Simulation summary

| compound | symmetry | case | functional | result |
|---|---|---|---|---|
| Na$_{2}$PtH$_{4}$ | No. 139 | - | r2SCAN | mass density 4.50 g/cm³; formation energy ΔE$_{cp}$ relative to the most competing phases -31 meV/atom |
| cubic K$_{2}$TeCl$_{6}$ | - | - | HSE06 | theoretical band gap E$_{g}$ 3.11 eV |
| K$_{3}$BaSbTe | No. 59 | - | HSE06 | theoretical smallest direct band-gap energy E$_{g}$,dir 1.22 eV |
| YRu | Pm-3m | - | a learned potential, harmonic, on a structure that the potential relaxed and DFT didn't | MLIP-predicted lowest ω$_{opt}$(Γ) (< 0 if imaginary) 170 cm⁻¹; highest zone-centre mode wavenumber from an ML force field neglecting LO/TO splitting 170 cm⁻¹; MLIP-predicted frequency of the softest cell-doubling mode (negative for an unstable mode) 103 cm⁻¹; frequency of the most unstable phonon mode with a machine-learned interatomic potential (negative, or 0 if all modes are stable) 0 cm⁻¹; MLIP maximum phonon frequency 222 cm⁻¹; mean phonon frequency ⟨ω⟩ (MLIP) 139 cm⁻¹ |
| TlYSe2 | P63/mmc | - | r2SCAN+rVV10 | theoretical band gap E$_{g}$ 1.46 eV |
| AgBa$_{2}$PF$_{2}$ | No. 194 | - | HSE06 | theoretical smallest direct band-gap energy E$_{g}$,dir 1.64 eV |
| NaCaSb | P-62m | - | r2SCAN+rVV10 | minimum optical phonon frequency at q = 0 73 cm⁻¹; frequency of the highest optical mode at the Γ point (LO–TO splitting included) 228 cm⁻¹; mean infrared-active phonon frequency 120 cm⁻¹ |
| MgNb$_{2}$O$_{4}$ | No. 58 | - | r2SCAN | ΔH$_{f}$ -2.75 eV/atom |
| Ca3GeS4 | R3m | - | r2SCAN+rVV10 | ΔH$_{f}$ -1.93 eV/atom |
| Li$_{4}$MgSb | No. 191 | - | PBEsol | mass density 2.62 g/cm³; Fermi-level density of states 0.18 per eV per atom |
| NaYGe | No. 216 | temperature: 300, grain: 50 | Boltzmann equation in PET-MAD, on a structure that the potential relaxed and DFT didn't | mean lattice thermal conductivity κ$_{L}$ at 300 K (BTE, machine learning potential) 10.59 W/m·K; phonon thermal conductivity in the direction of highest conductivity at 300 K from Boltzmann transport calculations with an ML potential 10.59 W/m·K; smallest principal value of the MLIP-based BTE lattice thermal conductivity tensor at 300 K 10.59 W/m·K; highest-to-lowest directional ratio of lattice thermal conductivity κ$_{l}$ at 300 K obtained by solving the BTE with a machine learning potential (MLP) 1.00; MLIP-BTE average κ$_{lat}$ at 300 K with no isotope scattering 10.96 W/m·K; average phonon linewidth-to-frequency ratio at 300 K from the Boltzmann transport equation with a machine-learned interatomic potential 0.8 % |
| Li2SnO2 | P21/m | - | optB86b-vdW | net magnetization 0.00 Bohr magnetons per atom |
| Zr$_{2}$BS | No. 194 | - | r2SCAN | average volume per atom 16.5 Å^3/atom |
| AcTc4Ge2 | Cmmm | - | r2SCAN | average volume per atom 18.6 Å^3/atom |
| ZnAl$_{2}$Te | No. 123 | - | r2SCAN+rVV10 | net magnetization 0.00 Bohr magnetons per atom |
| KPd$_{2}$As$_{2}$ | No. 12 | - | r2SCAN+rVV10 | average volume per atom 22.9 Å^3/atom |